Relaxed structures from a DFT study of S on Ta's site at the 1/2⟨111⟩ screw dislocation in Ta (Im-3m)

They can include metastable forms and reference structures, such as a clean host or a free molecule. Learned potentials proposed many of the starting structures, and made any amorphous part.

The defect in the dipole's cell (STa404), relaxed in PBEsol with the first 210 atoms held:
405
Lattice="20.1175 -20.9409 1.3583 20.1175 20.9409 -1.3583 0 0 8.5265" pbc="T T T"
Ta 20.804 17.443 -1.094
Ta 11.43 10.471 -0.601
Ta 15.443 8.143 -0.408
Ta 23.48 12.792 -0.355
Ta 19.458 5.823 -0.274
Ta 19.456 10.471 -0.34
Ta 19.46 15.12 -0.248
Ta 6.075 5.815 -0.018
Ta 15.485 -1.178 0.117
Ta 10.098 3.543 0.249
Ta 4.705 -1.177 0.336
Ta 10.095 8.146 0.263
Ta 11.452 -3.509 0.509
Ta 14.115 5.815 0.529
Ta 14.104 10.471 0.475
Ta 26.17 12.791 0.496
Ta 18.118 8.146 0.607
Ta 22.138 10.472 0.596
Ta 18.118 12.797 0.62
Ta 8.746 1.156 0.714
Ta 4.737 3.485 0.741
Ta 22.138 15.115 0.682
Ta 18.129 3.491 0.756
Ta 7.401 -5.836 0.891
Ta 14.124 1.143 0.868
Ta 18.154 -1.172 1.024
Ta 8.749 5.826 1.104
Ta 18.168 -5.827 1.238
Ta 3.366 -3.504 1.169
Ta 7.351 -1.213 1.179
Ta 22.187 -12.796 1.279
Ta 18.167 -10.471 1.303
Ta 22.187 -8.145 1.292
Ta 14.141 -3.52 1.258
Ta 26.201 -10.47 1.424
Ta 14.135 -8.151 1.41
Ta 12.771 8.145 1.365
Ta 3.385 1.16 1.489
Ta 12.771 3.489 1.484
Ta 16.779 10.472 1.513
Ta 10.095 -5.832 1.634
Ta 10.096 -1.192 1.639
Ta 16.785 5.818 1.579
Ta 20.796 12.794 1.581
Ta 24.825 15.109 1.56
Ta 20.804 17.443 1.748
Ta 16.803 1.158 1.829
Ta 7.421 3.49 1.853
Ta 6.049 -3.521 2.023
Ta 20.845 -15.119 2.147
Ta 16.823 -3.507 2.117
Ta 12.84 -1.213 2.105
Ta 20.849 -10.471 2.239
Ta 20.847 -5.822 2.173
Ta 11.442 5.825 2.249
Ta 11.43 10.471 2.241
Ta 24.862 -12.799 2.291
Ta 16.826 -8.151 2.261
Ta 2.035 -1.172 2.281
Ta 12.789 -5.837 2.379
Ta 6.066 1.143 2.444
Ta 15.443 8.143 2.435
Ta 28.875 -10.47 2.5
Ta 19.456 10.471 2.502
Ta 23.48 12.792 2.488
Ta 11.444 1.152 2.59
Ta 15.453 3.483 2.594
Ta 19.458 5.823 2.568
Ta 19.46 15.12 2.594
Ta 8.739 -3.509 2.764
Ta 6.075 5.815 2.825
Ta 19.502 -3.498 3.03
Ta 15.485 -1.178 2.959
Ta 23.519 -15.124 3.134
Ta 10.098 3.543 3.091
Ta 10.095 8.146 3.105
Ta 23.526 -10.471 3.228
Ta 19.508 -8.149 3.173
Ta 15.482 -5.833 3.197
Ta 4.705 -1.177 3.178
Ta 14.104 10.471 3.317
Ta 26.17 12.791 3.339
Ta 27.534 -12.796 3.361
Ta 11.452 -3.509 3.352
Ta 14.115 5.815 3.371
Ta 18.118 8.146 3.449
Ta 22.138 10.472 3.438
Ta 18.118 12.796 3.462
Ta 22.138 15.115 3.524
Ta 8.746 1.156 3.556
Ta 4.737 3.485 3.583
Ta 18.129 3.491 3.598
Ta 7.401 -5.836 3.733
Ta 14.124 1.143 3.71
Ta 22.175 -17.45 3.944
Ta 18.154 -1.172 3.866
Ta 8.749 5.826 3.946
Ta 3.366 -3.504 4.011
Ta 7.351 -1.213 4.021
Ta 22.187 -12.796 4.121
Ta 18.167 -10.471 4.145
Ta 22.187 -8.145 4.134
Ta 18.168 -5.827 4.08
Ta 14.141 -3.52 4.1
Ta 12.771 8.145 4.207
Ta 26.201 -10.47 4.266
Ta 14.135 -8.151 4.252
Ta 3.385 1.16 4.331
Ta 12.771 3.489 4.326
Ta 16.785 5.818 4.422
Ta 16.779 10.472 4.355
Ta 20.796 12.794 4.423
Ta 24.825 15.109 4.402
Ta 10.095 -5.832 4.476
Ta 10.096 -1.192 4.481
Ta 20.804 17.443 4.59
Ta 16.803 1.158 4.671
Ta 7.421 3.49 4.695
Ta 6.049 -3.521 4.865
Ta 12.84 -1.213 4.947
Ta 20.845 -15.119 4.989
Ta 20.846 -5.822 5.015
Ta 16.823 -3.507 4.959
Ta 24.862 -12.799 5.134
Ta 20.849 -10.471 5.081
Ta 16.826 -8.151 5.103
Ta 2.035 -1.172 5.123
Ta 11.441 5.825 5.091
Ta 11.43 10.471 5.083
Ta 12.789 -5.837 5.221
Ta 28.875 -10.47 5.342
Ta 6.066 1.143 5.286
Ta 15.443 8.143 5.277
Ta 19.456 10.471 5.344
Ta 23.48 12.792 5.33
Ta 11.444 1.152 5.432
Ta 15.453 3.483 5.436
Ta 19.458 5.823 5.41
Ta 19.46 15.12 5.436
Ta 8.739 -3.509 5.606
Ta 6.075 5.815 5.667
Ta 15.485 -1.178 5.801
Ta 19.502 -3.498 5.872
Ta 10.098 3.543 5.934
Ta 10.094 8.146 5.947
Ta 23.519 -15.124 5.976
Ta 19.508 -8.149 6.015
Ta 15.482 -5.833 6.039
Ta 4.705 -1.177 6.02
Ta 23.526 -10.471 6.07
Ta 27.534 -12.796 6.204
Ta 11.452 -3.509 6.194
Ta 14.115 5.815 6.213
Ta 14.104 10.471 6.159
Ta 26.17 12.791 6.181
Ta 18.118 8.146 6.291
Ta 22.138 10.472 6.28
Ta 18.118 12.796 6.304
Ta 8.746 1.156 6.398
Ta 4.736 3.485 6.425
Ta 18.129 3.491 6.441
Ta 22.138 15.115 6.365
Ta 7.401 -5.836 6.575
Ta 14.124 1.143 6.553
Ta 18.154 -1.172 6.708
Ta 22.175 -17.45 6.786
Ta 8.749 5.826 6.788
Ta 18.168 -5.827 6.922
Ta 3.366 -3.504 6.854
Ta 14.141 -3.52 6.942
Ta 7.351 -1.213 6.863
Ta 22.187 -12.796 6.963
Ta 18.167 -10.471 6.987
Ta 22.187 -8.145 6.976
Ta 12.771 8.145 7.049
Ta 26.201 -10.47 7.108
Ta 14.135 -8.151 7.094
Ta 3.385 1.16 7.173
Ta 12.771 3.489 7.168
Ta 16.779 10.472 7.197
Ta 24.825 15.109 7.244
Ta 10.095 -5.832 7.318
Ta 10.096 -1.192 7.323
Ta 16.785 5.818 7.263
Ta 20.796 12.794 7.264
Ta 16.803 1.158 7.513
Ta 7.421 3.49 7.536
Ta 6.049 -3.521 7.707
Ta 20.845 -15.119 7.831
Ta 16.823 -3.507 7.802
Ta 12.839 -1.213 7.789
Ta 20.849 -10.471 7.924
Ta 16.826 -8.151 7.946
Ta 20.847 -5.822 7.858
Ta 11.442 5.825 7.933
Ta 24.862 -12.799 7.976
Ta 2.035 -1.172 7.965
Ta 12.789 -5.837 8.063
Ta 6.066 1.143 8.128
Ta 28.875 -10.47 8.185
Ta 11.444 1.152 8.274
Ta 15.453 3.483 8.277
Ta 8.739 -3.509 8.448
Ta 19.502 -3.498 8.715
Ta 23.519 -15.124 8.819
Ta 23.526 -10.471 8.913
Ta 19.508 -8.149 8.858
Ta 15.482 -5.833 8.882
Ta 27.534 -12.796 9.046
Ta 22.175 -17.45 9.629
Ta 27.516 10.475 -0.528
Ta 23.478 8.147 -0.352
Ta 15.443 12.802 -0.399
Ta 23.499 3.495 -0.175
Ta 34.252 3.493 -0.186
Ta 19.482 1.162 -0.052
Ta 27.661 1.195 0.007
Ta 19.471 19.779 -0.029
Ta 23.523 -1.156 0.122
S 30.212 1.827 0.264
Ta 30.211 5.88 0.266
Ta 36.899 -1.157 0.355
Ta 27.535 -8.144 0.54
Ta 27.542 -3.481 0.452
Ta 32.76 1.196 0.499
Ta 26.167 8.154 0.501
Ta 11.442 -8.152 0.599
Ta 26.171 3.492 0.702
Ta 22.139 5.824 0.677
Ta 31.556 -5.825 0.787
Ta 18.12 17.458 0.776
Ta 22.168 1.168 0.914
Ta 32.906 5.836 0.968
Ta 35.552 -3.477 1.116
Ta 31.488 -1.155 1.067
Ta 26.209 -1.128 1.126
Ta 18.166 -15.119 1.201
Ta 22.181 -3.487 1.164
Ta 28.859 8.167 1.31
Ta 14.138 -12.787 1.39
Ta 26.19 -5.814 1.384
Ta 28.83 3.571 1.445
Ta 12.772 12.796 1.374
Ta 35.549 1.168 1.471
Ta 24.822 10.472 1.484
Ta 10.094 -10.463 1.629
Ta 30.213 -8.145 1.637
Ta 24.819 5.83 1.571
Ta 20.797 8.15 1.571
Ta 16.787 15.127 1.595
Ta 30.229 -3.533 1.652
Ta 20.808 3.495 1.729
Ta 20.824 -19.779 1.894
Ta 34.231 -5.812 1.9
Ta 24.826 1.177 1.853
Ta 16.806 -17.448 2.044
Ta 20.834 -1.164 1.984
Ta 31.566 3.546 1.968
Ta 31.561 8.151 2.073
Ta 16.826 -12.795 2.242
Ta 24.855 -3.478 2.183
Ta 34.179 -1.134 2.17
Ta 24.862 -8.142 2.313
Ta 28.821 -1.227 2.284
Ta 27.515 10.476 2.316
Ta 12.789 -10.467 2.427
Ta 38.251 1.167 2.417
Ta 27.489 5.867 2.406
Ta 15.444 12.8 2.443
Ta 28.866 -5.826 2.499
Ta 23.476 8.15 2.489
Ta 8.747 -8.152 2.663
Ta 23.483 3.503 2.666
Ta 34.252 3.517 2.651
Ta 32.886 -3.491 2.85
Ta 19.479 1.163 2.79
Ta 27.407 1.194 2.839
Ta 19.474 19.776 2.81
Ta 30.159 1.167 2.87
Ta 19.496 -17.449 2.976
Ta 23.506 -1.157 2.968
Ta 15.476 -15.115 3.147
Ta 30.196 5.821 3.111
Ta 19.508 -12.795 3.157
Ta 23.519 -5.815 3.172
Ta 36.896 -1.151 3.188
Ta 15.481 -10.473 3.257
Ta 27.523 -3.503 3.304
Ta 11.444 -8.153 3.441
Ta 27.535 -8.144 3.382
Ta 32.905 1.191 3.365
Ta 26.166 8.156 3.35
Ta 22.136 5.826 3.518
Ta 31.557 -5.824 3.632
Ta 26.159 3.543 3.556
Ta 18.13 17.453 3.618
Ta 22.153 1.17 3.762
Ta 32.903 5.824 3.816
Ta 31.51 -1.147 3.905
Ta 18.162 -15.121 4.041
Ta 22.177 -3.488 4.006
Ta 35.574 -3.483 3.956
Ta 26.182 -1.16 3.987
Ta 14.138 -12.789 4.228
Ta 26.191 -5.812 4.227
Ta 28.865 8.151 4.151
Ta 12.77 12.798 4.216
Ta 35.585 1.176 4.314
Ta 28.861 3.47 4.262
Ta 24.823 10.472 4.327
Ta 24.819 5.834 4.419
Ta 20.796 8.15 4.413
Ta 16.788 15.126 4.44
Ta 10.095 -10.47 4.471
Ta 30.211 -8.147 4.478
Ta 30.21 -3.532 4.494
Ta 20.805 3.497 4.572
Ta 20.823 -19.779 4.735
Ta 34.233 -5.812 4.744
Ta 24.837 1.177 4.712
Ta 20.832 -1.165 4.828
Ta 31.56 3.468 4.791
Ta 16.818 -17.442 4.885
Ta 31.558 8.151 4.912
Ta 24.849 -3.483 5.032
Ta 34.239 -1.16 5.019
Ta 16.827 -12.791 5.084
Ta 28.911 -1.14 5.1
Ta 24.861 -8.142 5.155
Ta 27.518 5.825 5.238
Ta 27.516 10.47 5.16
Ta 12.79 -10.471 5.266
Ta 28.865 -5.824 5.34
Ta 38.269 1.169 5.256
Ta 23.478 8.152 5.332
Ta 15.444 12.799 5.285
Ta 8.746 -8.154 5.506
Ta 23.488 3.5 5.51
Ta 34.264 3.545 5.488
Ta 19.482 1.162 5.634
Ta 32.898 -3.503 5.683
Ta 27.519 1.19 5.666
Ta 19.473 19.777 5.654
Ta 19.5 -17.444 5.816
Ta 23.526 -1.15 5.815
Ta 30.225 5.822 5.947
Ta 15.486 -15.107 5.989
Ta 19.51 -12.793 5.999
Ta 23.52 -5.815 6.017
Ta 36.916 -1.159 6.035
Ta 15.482 -10.469 6.098
Ta 27.534 -3.491 6.138
Ta 27.533 -8.145 6.225
Ta 30.259 1.166 6.183
Ta 33.014 1.194 6.194
Ta 26.168 8.152 6.189
Ta 11.442 -8.154 6.282
Ta 26.173 3.515 6.393
Ta 22.143 5.821 6.362
Ta 31.556 -5.827 6.473
Ta 18.125 17.453 6.46
Ta 22.171 1.167 6.6
Ta 32.933 5.867 6.647
Ta 31.598 -1.232 6.724
Ta 22.187 -3.482 6.848
Ta 35.567 -3.479 6.806
Ta 26.241 -1.135 6.835
Ta 18.169 -15.116 6.885
Ta 28.861 8.151 6.991
Ta 14.14 -12.785 7.068
Ta 26.192 -5.812 7.071
Ta 28.856 3.546 7.085
Ta 12.771 12.797 7.058
Ta 35.596 1.176 7.172
Ta 24.824 10.468 7.168
Ta 10.093 -10.471 7.312
Ta 30.211 -8.145 7.32
Ta 30.19 -3.534 7.335
Ta 24.828 5.826 7.262
Ta 20.798 8.148 7.255
Ta 16.786 15.129 7.279
Ta 20.809 3.493 7.413
Ta 20.826 -19.779 7.579
Ta 34.232 -5.814 7.587
Ta 24.873 1.168 7.555
Ta 31.591 3.571 7.607
Ta 16.822 -17.44 7.728
Ta 20.835 -1.162 7.667
Ta 31.563 8.167 7.753
Ta 16.828 -12.792 7.927
Ta 24.869 -3.477 7.871
Ta 28.928 -1.156 7.937
Ta 34.212 -1.129 7.879
Ta 24.863 -8.141 7.997
Ta 12.79 -10.466 8.11
Ta 38.255 1.166 8.104
Ta 27.515 5.836 8.086
Ta 28.867 -5.825 8.185
Ta 8.745 -8.152 8.347
Ta 32.879 -3.481 8.537
Ta 19.497 -17.447 8.66
Ta 15.486 -15.112 8.837
Ta 19.509 -12.793 8.842
Ta 15.484 -10.469 8.942
Ta 23.52 -5.814 8.859

The defect in the dipole's cell (STa404), relaxed in PBEsol with the first 213 atoms held:
405
Lattice="20.1175 -20.9409 1.3583 20.1175 20.9409 -1.3583 0 0 8.5265" pbc="T T T"
Ta 11.43 10.471 -0.601
Ta 15.443 8.143 -0.408
Ta 23.479 8.151 -0.363
Ta 23.48 12.792 -0.355
Ta 19.458 5.823 -0.274
Ta 19.456 10.471 -0.34
Ta 19.476 1.164 -0.065
Ta 6.075 5.815 -0.018
Ta 15.485 -1.178 0.117
Ta 10.098 3.543 0.249
Ta 4.705 -1.177 0.336
Ta 10.095 8.146 0.263
Ta 11.452 -3.509 0.509
Ta 14.115 5.815 0.529
Ta 26.17 12.791 0.496
Ta 11.443 -8.153 0.598
Ta 18.118 8.146 0.607
Ta 22.138 10.472 0.596
Ta 8.746 1.156 0.714
Ta 4.737 3.485 0.741
Ta 22.137 5.828 0.661
Ta 18.129 3.491 0.756
Ta 7.401 -5.836 0.891
Ta 14.124 1.143 0.868
Ta 18.154 -1.172 1.024
Ta 22.176 -3.49 1.143
Ta 8.749 5.826 1.104
Ta 18.168 -5.827 1.238
Ta 7.351 -1.213 1.179
Ta 22.187 -12.796 1.279
Ta 22.187 -8.145 1.292
Ta 14.141 -3.52 1.258
Ta 26.201 -10.47 1.424
Ta 14.135 -8.151 1.41
Ta 12.771 8.145 1.365
Ta 12.771 3.489 1.484
Ta 16.779 10.472 1.513
Ta 24.824 10.471 1.48
Ta 10.095 -5.832 1.634
Ta 10.096 -1.192 1.639
Ta 16.785 5.818 1.579
Ta 20.797 8.15 1.568
Ta 20.796 12.794 1.581
Ta 24.825 15.109 1.56
Ta 20.803 3.499 1.711
Ta 16.803 1.158 1.829
Ta 7.421 3.49 1.853
Ta 6.049 -3.521 2.023
Ta 20.829 -1.164 1.964
Ta 16.823 -3.507 2.117
Ta 12.84 -1.213 2.105
Ta 20.849 -10.471 2.239
Ta 20.847 -5.822 2.173
Ta 11.442 5.825 2.249
Ta 11.43 10.471 2.241
Ta 24.862 -12.799 2.291
Ta 16.826 -8.151 2.261
Ta 24.862 -8.143 2.306
Ta 12.789 -5.837 2.379
Ta 6.066 1.143 2.444
Ta 15.443 8.143 2.435
Ta 28.875 -10.47 2.5
Ta 23.479 8.151 2.48
Ta 19.456 10.471 2.502
Ta 23.48 12.792 2.488
Ta 11.444 1.152 2.59
Ta 15.453 3.483 2.594
Ta 19.458 5.823 2.568
Ta 8.746 -8.153 2.663
Ta 8.739 -3.509 2.764
Ta 19.476 1.164 2.777
Ta 6.075 5.815 2.825
Ta 19.502 -3.498 3.03
Ta 15.485 -1.178 2.959
Ta 23.519 -15.124 3.134
Ta 10.098 3.543 3.091
Ta 10.095 8.146 3.105
Ta 23.526 -10.471 3.228
Ta 19.508 -8.149 3.173
Ta 15.482 -5.833 3.197
Ta 23.52 -5.817 3.162
Ta 4.705 -1.177 3.178
Ta 26.17 12.791 3.339
Ta 27.534 -12.796 3.361
Ta 11.443 -8.153 3.44
Ta 11.452 -3.509 3.352
Ta 14.115 5.815 3.371
Ta 18.118 8.146 3.449
Ta 22.138 10.472 3.438
Ta 22.137 5.828 3.503
Ta 8.746 1.156 3.556
Ta 4.737 3.485 3.583
Ta 18.129 3.491 3.598
Ta 7.401 -5.836 3.733
Ta 14.124 1.143 3.71
Ta 18.154 -1.172 3.866
Ta 8.749 5.826 3.946
Ta 22.176 -3.49 3.985
Ta 7.351 -1.213 4.021
Ta 22.187 -12.796 4.121
Ta 22.187 -8.145 4.134
Ta 18.168 -5.827 4.08
Ta 14.141 -3.52 4.1
Ta 12.771 8.145 4.207
Ta 26.201 -10.47 4.266
Ta 14.135 -8.151 4.252
Ta 12.771 3.489 4.326
Ta 24.824 10.471 4.322
Ta 16.785 5.818 4.422
Ta 20.797 8.15 4.41
Ta 16.779 10.472 4.355
Ta 20.796 12.794 4.423
Ta 24.825 15.109 4.402
Ta 10.095 -5.832 4.476
Ta 10.096 -1.192 4.481
Ta 20.803 3.499 4.553
Ta 16.803 1.158 4.671
Ta 7.421 3.49 4.695
Ta 20.829 -1.164 4.806
Ta 6.049 -3.521 4.865
Ta 12.84 -1.213 4.947
Ta 20.846 -5.822 5.015
Ta 16.823 -3.507 4.959
Ta 24.862 -12.799 5.134
Ta 20.849 -10.471 5.081
Ta 16.826 -8.151 5.103
Ta 24.862 -8.143 5.149
Ta 11.441 5.825 5.091
Ta 11.43 10.471 5.083
Ta 12.789 -5.837 5.221
Ta 28.875 -10.47 5.342
Ta 6.066 1.143 5.286
Ta 15.443 8.143 5.277
Ta 23.479 8.151 5.322
Ta 19.456 10.471 5.344
Ta 23.48 12.792 5.33
Ta 11.444 1.152 5.432
Ta 15.453 3.483 5.436
Ta 19.458 5.823 5.41
Ta 8.746 -8.153 5.505
Ta 8.739 -3.509 5.606
Ta 19.476 1.164 5.619
Ta 6.075 5.815 5.667
Ta 15.485 -1.178 5.801
Ta 19.502 -3.498 5.872
Ta 10.098 3.543 5.934
Ta 10.094 8.146 5.947
Ta 23.519 -15.124 5.976
Ta 19.508 -8.149 6.015
Ta 15.482 -5.833 6.039
Ta 23.52 -5.817 6.004
Ta 4.705 -1.177 6.02
Ta 23.526 -10.471 6.07
Ta 27.534 -12.796 6.204
Ta 11.452 -3.509 6.194
Ta 14.115 5.815 6.213
Ta 26.17 12.791 6.181
Ta 11.443 -8.153 6.282
Ta 22.137 5.828 6.345
Ta 18.118 8.146 6.291
Ta 22.138 10.472 6.28
Ta 8.746 1.156 6.398
Ta 4.736 3.485 6.425
Ta 18.129 3.491 6.441
Ta 7.401 -5.836 6.575
Ta 14.124 1.143 6.553
Ta 18.154 -1.172 6.708
Ta 22.176 -3.49 6.827
Ta 8.749 5.826 6.788
Ta 18.168 -5.827 6.922
Ta 14.141 -3.52 6.942
Ta 7.351 -1.213 6.863
Ta 22.187 -12.796 6.963
Ta 22.187 -8.145 6.976
Ta 12.771 8.145 7.049
Ta 26.201 -10.47 7.108
Ta 14.135 -8.151 7.094
Ta 12.771 3.489 7.168
Ta 16.779 10.472 7.197
Ta 24.824 10.471 7.163
Ta 24.825 15.109 7.244
Ta 10.095 -5.832 7.318
Ta 10.096 -1.192 7.323
Ta 16.785 5.818 7.263
Ta 20.797 8.15 7.252
Ta 20.796 12.794 7.264
Ta 20.803 3.499 7.395
Ta 16.803 1.158 7.513
Ta 7.421 3.49 7.536
Ta 20.829 -1.164 7.649
Ta 6.049 -3.521 7.707
Ta 16.823 -3.507 7.802
Ta 12.839 -1.213 7.789
Ta 20.849 -10.471 7.924
Ta 16.826 -8.151 7.946
Ta 20.847 -5.822 7.858
Ta 11.442 5.825 7.933
Ta 24.862 -12.799 7.976
Ta 24.862 -8.143 7.991
Ta 12.789 -5.837 8.063
Ta 6.066 1.143 8.128
Ta 28.875 -10.47 8.185
Ta 8.746 -8.153 8.347
Ta 11.444 1.152 8.274
Ta 15.453 3.483 8.277
Ta 8.739 -3.509 8.448
Ta 19.502 -3.498 8.715
Ta 23.519 -15.124 8.819
Ta 23.52 -5.817 8.846
Ta 23.526 -10.471 8.913
Ta 19.508 -8.149 8.858
Ta 15.482 -5.833 8.882
Ta 27.534 -12.796 9.046
Ta 27.516 10.471 -0.509
Ta 27.504 5.845 -0.364
Ta 15.438 12.797 -0.445
Ta 19.461 15.117 -0.293
Ta 23.482 3.501 -0.174
Ta 19.49 19.77 -0.076
Ta 27.527 1.189 -0.008
Ta 34.182 3.375 0.003
Ta 23.507 -1.157 0.1
Ta 36.954 -1.184 0.256
S 33.448 0.853 0.261
Ta 27.536 -3.468 0.359
Ta 30.201 5.825 0.43
Ta 31.631 -1.044 0.501
Ta 26.165 8.156 0.533
Ta 14.104 10.471 0.46
Ta 18.116 12.796 0.591
Ta 31.545 -5.801 0.681
Ta 22.138 15.113 0.664
Ta 18.124 17.447 0.699
Ta 26.158 3.508 0.753
Ta 22.159 1.169 0.902
Ta 35.57 -3.493 0.967
Ta 26.2 -1.141 1.11
Ta 30.234 1.24 1.054
Ta 32.909 5.799 1.108
Ta 18.147 -15.125 1.226
Ta 3.366 -3.507 1.153
Ta 18.164 -10.477 1.312
Ta 26.2 -5.808 1.343
Ta 12.763 12.801 1.325
Ta 14.124 -12.804 1.449
Ta 35.649 1.17 1.443
Ta 28.861 8.16 1.37
Ta 30.217 -3.449 1.47
Ta 3.387 1.161 1.475
Ta 16.781 15.12 1.524
Ta 30.206 -8.136 1.592
Ta 28.806 3.518 1.629
Ta 24.819 5.83 1.594
Ta 10.095 -10.468 1.661
Ta 20.803 17.439 1.702
Ta 34.222 -5.814 1.796
Ta 20.83 -19.778 1.869
Ta 24.836 1.172 1.867
Ta 34.26 -1.184 1.964
Ta 16.801 -17.432 2.078
Ta 20.841 -15.118 2.145
Ta 31.559 8.149 2.15
Ta 24.863 -3.481 2.151
Ta 2.039 -1.174 2.249
Ta 28.91 -1.11 2.166
Ta 16.813 -12.801 2.278
Ta 31.507 3.585 2.264
Ta 27.515 10.473 2.333
Ta 28.875 -5.798 2.412
Ta 38.308 1.175 2.41
Ta 15.441 12.793 2.396
Ta 12.788 -10.474 2.457
Ta 27.504 5.845 2.476
Ta 19.457 15.119 2.546
Ta 32.895 -3.494 2.651
Ta 23.481 3.5 2.667
Ta 27.514 1.188 2.83
Ta 34.309 3.599 2.835
Ta 19.473 19.773 2.765
Ta 23.507 -1.158 2.943
Ta 32.91 1.229 2.875
Ta 19.5 -17.441 2.973
Ta 36.912 -1.142 3.102
Ta 15.479 -15.104 3.213
Ta 19.505 -12.796 3.17
Ta 27.544 -3.469 3.192
Ta 15.478 -10.476 3.282
Ta 30.192 5.85 3.283
Ta 14.105 10.468 3.302
Ta 27.538 -8.136 3.351
Ta 31.554 -1.167 3.366
Ta 26.165 8.155 3.375
Ta 18.119 12.793 3.432
Ta 31.545 -5.814 3.522
Ta 22.137 15.114 3.505
Ta 18.125 17.45 3.538
Ta 26.158 3.507 3.598
Ta 22.156 1.169 3.744
Ta 35.561 -3.482 3.815
Ta 22.175 -17.448 3.932
Ta 26.183 -1.156 3.949
Ta 30.23 1.216 3.892
Ta 3.365 -3.506 3.996
Ta 32.894 5.839 3.968
Ta 18.162 -15.114 4.068
Ta 18.166 -10.475 4.154
Ta 26.196 -5.811 4.182
Ta 28.863 8.158 4.214
Ta 12.764 12.793 4.168
Ta 14.129 -12.789 4.295
Ta 30.208 -3.484 4.313
Ta 3.385 1.16 4.318
Ta 35.547 1.196 4.261
Ta 30.208 -8.142 4.433
Ta 24.817 5.833 4.436
Ta 16.784 15.117 4.364
Ta 10.094 -10.467 4.501
Ta 28.816 3.536 4.471
Ta 20.803 17.44 4.543
Ta 34.225 -5.825 4.639
Ta 20.832 -19.779 4.718
Ta 24.834 1.172 4.711
Ta 34.194 -1.136 4.786
Ta 16.851 -17.445 4.931
Ta 20.844 -15.117 4.987
Ta 24.853 -3.486 4.993
Ta 28.857 -1.15 5.014
Ta 31.558 8.157 4.998
Ta 16.821 -12.79 5.126
Ta 2.033 -1.173 5.094
Ta 31.539 3.467 5.08
Ta 38.254 1.171 5.242
Ta 27.515 10.473 5.175
Ta 15.439 12.794 5.239
Ta 12.79 -10.47 5.299
Ta 28.867 -5.813 5.251
Ta 27.505 5.845 5.317
Ta 19.461 15.116 5.391
Ta 32.912 -3.516 5.487
Ta 23.483 3.502 5.51
Ta 19.475 19.775 5.605
Ta 27.497 1.183 5.662
Ta 34.252 3.503 5.664
Ta 19.504 -17.443 5.822
Ta 23.506 -1.158 5.787
Ta 36.896 -1.167 5.938
Ta 19.508 -12.795 6.013
Ta 27.527 -3.48 6.04
Ta 15.473 -15.114 6.071
Ta 15.479 -10.474 6.126
Ta 30.197 5.834 6.116
Ta 14.105 10.47 6.144
Ta 27.536 -8.138 6.195
Ta 31.502 -1.257 6.196
Ta 32.855 1.146 6.178
Ta 26.166 8.157 6.218
Ta 18.118 12.792 6.275
Ta 22.139 15.114 6.348
Ta 31.545 -5.818 6.365
Ta 26.156 3.509 6.438
Ta 18.136 17.439 6.38
Ta 35.582 -3.529 6.646
Ta 22.156 1.169 6.586
Ta 30.111 1.184 6.709
Ta 22.174 -17.449 6.775
Ta 3.367 -3.505 6.837
Ta 26.19 -1.152 6.799
Ta 32.887 5.777 6.817
Ta 18.157 -15.117 6.912
Ta 18.164 -10.477 6.998
Ta 26.198 -5.809 7.026
Ta 12.763 12.797 7.01
Ta 14.127 -12.809 7.142
Ta 35.617 1.16 7.085
Ta 28.863 8.157 7.058
Ta 30.203 -3.493 7.171
Ta 3.382 1.16 7.159
Ta 16.784 15.119 7.212
Ta 10.094 -10.468 7.346
Ta 30.208 -8.138 7.277
Ta 28.823 3.553 7.314
Ta 24.819 5.832 7.277
Ta 20.81 17.436 7.385
Ta 34.221 -5.823 7.486
Ta 20.827 -19.778 7.557
Ta 34.267 -1.215 7.603
Ta 24.832 1.174 7.555
Ta 16.82 -17.444 7.768
Ta 20.837 -15.121 7.83
Ta 24.854 -3.482 7.835
Ta 31.554 8.136 7.838
Ta 2.037 -1.175 7.933
Ta 28.898 -1.142 7.875
Ta 31.513 3.462 7.918
Ta 16.812 -12.804 7.965
Ta 12.789 -10.481 8.142
Ta 28.873 -5.8 8.098
Ta 38.267 1.167 8.09
Ta 32.875 -3.482 8.341
Ta 19.492 -17.447 8.664
Ta 15.448 -15.14 8.914
Ta 19.503 -12.796 8.854
Ta 15.479 -10.478 8.965
Ta 27.537 -8.136 9.036
Ta 22.171 -17.448 9.617
